{"compound": "Sr2Zn2As3", "space_group": "C2/m", "system": "Cd substituting for Zn (site 1 of 2), 1 in 12", "method": "r²SCAN+D4", "substitution energy [eV]": 0.18}